First-principles data

| Formula | Symmetry | Case | Theory | Result |
|---|---|---|---|---|
| Mo6SbS8 | R-3 | +4.5% biaxial strain in the (0001) plane, other dimensions held | LDA | density of states within about 0.4 eV of the Fermi energy 0.503 states/eV per atom; strain energy per atom 37.99 meV/atom; average in-plane stress (σxx + σyy)/2 (tensile > 0) 6.614 GPa |
| Fe4Ru4La3B6 | Fmm2, #42 | - | GGA-PBEsol | density of states within about 0.4 eV of the Fermi energy 0.754 states/eV per atom; spin polarisation near the Fermi level -25.95 %; highest spin moment of any atom 1.296 μB |